DFT results

Within PBE, Hf2SnGeO8 (Immm) (remark: doubtful: it includes the strain energy of another functional's geometry) is found to have a mixing energy relative to HfGeO4 and HfSnO4 in the Cmmm structure of 3.959 meV atom⁻¹.